Calculated properties

At the LDA level, a (010)-oriented surface of ordered PtGe0.5Si0.5 (space group P21/m) (t_film = 3.7 Å) shows a density of states within about 0.2 eV of the Fermi level of 0.594 states/eV per atom. At the PBEsol level, Ge2PbSiN4O2 (space group P1) shows a density of 5.302 g/cm³, a mean distance to the nearest neighbour of 1.779 Å, a lattice constant a of 5.197 Å, a lattice constant b of 5.619 Å, a lattice constant c of 5.645 Å and a mean distance from Si to its 4 nearest neighbours of 1.717 Å. At the PBE level, Al2Sc2GaYN6 (space group C2) shows a density of 4.891 g/cm³, a mean distance to the nearest neighbour of 2.099 Å, a lattice constant a of 5.388 Å, a lattice constant b of 9.556 Å, a lattice constant c of 5.381 Å and a β of the conventional cell of 108.7 °. According to rVV10, a sheet of CrOCl (space group Pmmn) (1 layer) has a net moment of 1.00 μB per atom.